Computed values

| Formula | Case | Theory | Remark | Initial-state contribution to the In 1s binding energy shift from the average over In atoms in the defect-free film [eV] | Initial-state chemical shift of the In 1s XPS binding energy from the same atom's defect-free value [eV] |
|---|---|---|---|---|---|
| a-InGaZnO<sub>4</sub> at a low density of 4.75 g/cm³ | In atom (bonded to 5 O; 2.49 Å from the defect) at an O vacancy (charge +2; the missing O was bonded to 3 In; nearest metals In at 2.3 Å, In at 2.5 Å, In at 2.7 Å, Ga at 3.2 Å and Ga at 3.6 Å) | r2SCAN | not checked against measurements; a learned potential made the glass; without the cell's charged background, about 0.2 eV higher per unit of positive charge; with the core hole its sign may differ | 0.53 | 0.72 |